When cubic Ca4TiN4 (space group P-43m, no. 215) is calculated with HSEsol, the theoretical Eg (direct) is 2.79 eV, the calculated density is 3.37 g/cm^3 and the E_compound − E_competing phases is 380 meV per atom.
We ran hybrid DFT (HSE06) on hexagonal AlSbO3 (space group P6322, no. 182) and found that its theoretical Eg (direct) is 4.62 eV.
When trigonal Th2SiTe2 (space group P-3m1, no. 164) is calculated with hybrid DFT (HSE06), the theoretical Eg (direct) is 0.61 eV and the theoretical fundamental gap including spin–orbit effects is 0.07 eV.
When orthorhombic CaSn2O5 (space group Cmcm, no. 63) is calculated with hybrid DFT (HSE06), the theoretical Eg (direct) is 3.36 eV, the calculated density is 5.23 g/cm^3 and the E_compound − E_competing phases is 80 meV per atom.
When monoclinic Sn2GeWSe5 (space group Pc, no. 7) is calculated with HSE06+D3, the theoretical Eg (direct) is 1.29 eV, the theoretical fundamental gap including spin–orbit effects is 1.21 eV, the calculated density is 7.05 g/cm^3 and the E_compound − E_competing phases is 47 meV per atom.
We ran r2SCAN+rVV10 on trigonal LiGaSe2 (space group P3m1, no. 156) and found that its theoretical Eg (direct) is 0.39 eV. Experimentally, LiGaSe2 (Pna21) has a band gap of 3.34 eV (single crystal, 298 K).
We ran hybrid DFT (HSE06) on triclinic NaSbTe3O12·H2O (space group P1, no. 1) and found that its theoretical Eg (direct) is 2.11 eV and its theoretical fundamental gap including spin–orbit effects is 2.09 eV.
We ran hybrid DFT (HSE06) on trigonal Li4SrSi2S2 (space group P-3m1, no. 164) and found that its theoretical Eg (direct) is 2.13 eV and its theoretical fundamental gap including spin–orbit effects is 1.34 eV.